DFT results

crystal & symmetry & system & functional & remark & result \\
\hline
amorphous indium-gallium oxide (3:1 In:Ga) & - & In atom (bonded to 4 O at 2.01 to 2.18 Å), quenched structure 2, no defects & r2SCAN with semicore states & such values missed their lab check, which had only other elements; a learned potential made the glass & nuclear quadrupole interaction constant C_Q(¹¹⁵In) -338 MHz \\
Zn(C$_{2}$H$_{3}$N$_{3}$)(H$_{2}$O)$_{5}$²⁺ (aq) & - & octahedral, singlet, ligand bound by 1 ring N, protonated at ring N; ligand, in any protonation state: 1,2,4-triazole & ωB97M-V/SMD//B3LYP-D4 with no outer waters & - & intrinsic atomic orbital partial charge on zinc 1.56 e; intrinsic atomic orbital charge on the 1,2,4-triazole ligand 0.10 e; mean net charge per inner-sphere water molecule in the intrinsic atomic orbital basis 0.07 e; IAO charge on the most positive H 0.434 e \\
amorphous SiO$_{2}$ with 4.1 OH/nm² & - & diethyl sulfide adsorbed, surface cell area 1.45 nm², p = 10 Pa & transition-state theory on HSE06-D3(BJ)//r2SCAN+rVV10 & not checked against measurements; one patch of a glass that a learned potential made; the slab has a lower form & log10(equilibrium coverage) of the molecularly adsorbed species at 250 °C, as a fraction of sites and with reactions neglected -2.2 \\
amorphous InGaZnO4 of low density (5.24 g/cm³) & - & Ga atom (with a share of the trapped electrons; neighbours O at 1.90, 1.92 and 1.96 Å; nearest metal In at 2.70 Å; 2.69 Å from the defect) at interstitial H (charge -1; as a hydroxyl; nearest metals Zn at 2.4 Å, Zn at 2.4 Å, Ga at 2.7 Å, In at 3.0 Å and Zn at 3.4 Å) & r2SCAN meta-GGA & a learned potential made the glass; metals trap two of the electrons, and in HSE06 such forms are almost never as stable as charge +1; includes a lasting rearrangement of the glass & number of s electrons gained within the atom's sphere on introducing the defect 0.06 \\
4H-silicon carbide & P6$_{3}$mc & $\mathrm{As_{Si}}$-$\mathrm{Mg_{Si}}$ pair, 4H polytype, charge +1, Cs symmetry, local vibrational mode: the 3rd highest of 4, mostly of atoms other than the defect's Mg, in a phonon gap & r2SCAN meta-GGA & its lab check passed, but had no case like this & harmonic vibrational frequency 662 1/cm; vibrational frequency in the harmonic approximation with magnesium-26 rather than magnesium-24 in the defect center 661 1/cm; ω$_{harm}$ (one ¹²C → ¹³C, 2.10 Å from defect Mg) 647 1/cm \\
surface reaction Al(CH$_{3}$)I$_{2}$_ads → Al(CH$_{3}$)I_ads + I_ads on single-crystal Cu(111) & - & - & harmonic transition-state theory on r2SCAN+rVV10//rev-vdW-DF2 & the same calculation in rev-vdW-DF2 missed its lab check on barriers; a bond is so stretched that an adsorbate may be little more than its pieces & 300 °C reverse rate constant per site at unit coverages, log10(k/s⁻¹) 11.5 \\
Ru (0001), bare & - & tetrakis(tert-butoxo)hafnium adsorbed on a full inhibitor layer of acetic acid (bound by AcOH → C2H3O2* + ½ H2; 7.6 per nm²), 1.57 nm² surface unit cell & r2SCAN+rVV10 & not checked against measurements & adsorption energy of the intact molecule, negative when bound -0.75 eV \\
(0001)-oriented β-Si$_{3}$N$_{4}$ covered by NH$_{2}$ and NH species at respective areal densities of 6.0 and 6.0 per nm² & - & etch step (*N)2(*NH)GeF + HCl(g) → (*N)2GeClF···*NH2 (HCl adding across the Ge-N back bond (to *NH); Ge in place of the reacting Si atom), 1.50 nm² supercell & transition-state theory on HSE06-D3(BJ)//r2SCAN+rVV10 with a CCSD(T) cluster correction & r2SCAN+rVV10 missed its lab check on barriers; a higher saddle may lie on the way; a proton is already shared or passed in the adsorbed state & base-10 logarithm of the first-order rate constant in s⁻¹ for reaction of the adsorbed reactant at 25 °C -6.6; base-10 logarithm of the first-order rate constant in s⁻¹ for reaction of the adsorbed reactant at 250 °C 1.8; base-10 logarithm of the first-order rate constant in s⁻¹ for reaction of the adsorbed reactant at 600 °C 6.4 \\
vapor-phase conversion of MoF6 and AlCl3 into MoClF5 and AlCl2F by exchange of ligands & - & - & ωB97M-V//ωB97X-D3(BJ) & not checked against measurements & relative enthalpy ΔH of the singlet TS in step 2 of 2 at 298 K (separated reactants as zero) -1.0 kJ/mol \\
the reaction CHC(CF3)O* + O* → CC(CF3)O* + OH* on Rh(211) & - & - & optB88-vdW//rev-vdW-DF2 & not checked against measurements & ΔE$_{r}$ (each adsorbed species calculated separately) -0.68 eV \\
gas-phase reaction SiHMe(OEt)2 + HF → SiMeF(OEt)2 + H2 & - & - & ωB97M-V//PBE0-D3(BJ) & - & reaction enthalpy at 298 K -153.4 kJ/mol; free energy change ΔG for the reaction at 298 K, 1 bar -146 kJ/mol; free energy change ΔG for the reaction at 500 K, 1 bar -141 kJ/mol; free energy change ΔG for the reaction at 700 K, 1 bar -136 kJ/mol \\
amorphous In-Ga-Zn oxide (In:Ga:Zn = 1:3:6) & - & In atom (bonded to 5 O; 2.54 Å from the defect) at interstitial H (charge +1; as a hydroxyl; nearest metals Zn at 2.5 Å, In at 2.5 Å, Zn at 2.8 Å, In at 2.8 Å and Zn at 2.8 Å) & r2SCAN meta-GGA & not checked against measurements; a learned potential made the glass; without the cell's charged background, about 0.2 eV higher per unit of positive charge; with the core hole its sign may differ & In 1s XPS binding energy shift (initial-state approximation) referenced to the mean of all In sites in the defect-free film -0.25 eV; initial-state In 1s core-level binding energy shift relative to the same atom in the defect-free structure -0.04 eV \\